Computed values

At the r²SCAN level, Pd₂AuZn₄ in I4/mmm shows an absorption cross section per unit volume of a small sphere in water from 400 to 700 nm of 30 μm²/μm³ and an absorption cross section per unit volume of a small sphere in water from 700 to 1350 nm of 2.4 μm²/μm³.

At the r²SCAN level, Y₂FeCuC in P4/mmm shows an absorption cross section per unit volume of a small sphere in water from 400 to 700 nm of 17 μm²/μm³ and an absorption cross section per unit volume of a small sphere in water from 700 to 1350 nm of 8.8 μm²/μm³.